First-principles data

* Ga2Te5 (digallium pentatelluride) [Cmc2_1, orthorhombic], (130) surface: r²SCAN+rVV10 surface energy 0.39 J m⁻²